First-principles data

Ba2S3SeTi(0 1 0) (Immm), 12.2 Å film by r²SCAN -> calculated minimum direct band gap 0.551 eV
FrCuAs (C2/m), (010) surface, 6.2 Å film by HSE06 -> calculated minimum direct band gap 0.504 eV
Al3As5B2(11-20) (R3m), 5.6 Å film by HSE06 -> calculated minimum direct band gap 0.717 eV
MgO6Sc2Sn(10-10) (P-3m1), 8.7 Å film by HSE06 -> calculated minimum direct band gap 2.987 eV
CaLaPTe(11-20) (R3m), 6.5 Å film by HSE06 -> calculated minimum direct band gap 1.188 eV
MgLa2HfO6 (R-3), (11-20) surface, 8.6 Å film by HISS -> calculated minimum direct band gap 5.692 eV
LiCN (Pnma) by HSE12 -> calculated minimum direct band gap 7.990 eV
I5LiNa4(1 0 0) (Immm), 8.9 Å film by r²SCAN -> calculated minimum direct band gap 4.048 eV